With r²SCAN, we obtain for Sn_Al at the (101)[010] symmetric tilt grain boundary in θ-CuAl₂ (solute at its minimum-energy site, area per solute 0.92 nm²) (remark: a lower structure of the clean boundary exists) a shortest Sn-Cu distance from the solute of 2.56 Å, a shortest Sn-Al distance from the solute of 2.96 Å, a Bader charge of the Sn solute of -0.17 e and a Voronoi volume of the Sn solute of 18.8 Å³. Calculations on Sn at the coincidence interface between Cu(111) and bcc Ta(110) (most stable site, solute coverage 1 per 0.78 nm², surface-cell ratio 14:10, rotation angle 10.2°, Ta strain 3.1% and -2.7%) with r²SCAN (remark: an idealized interface, with no sites tried inside the Ta) yield a shortest Sn-Cu distance from the solute of 2.58 Å, a shortest Sn-Ta distance from the solute of 2.78 Å, a Bader charge of the Sn solute of -0.02 e and a Voronoi volume of the Sn solute of 14.5 Å³.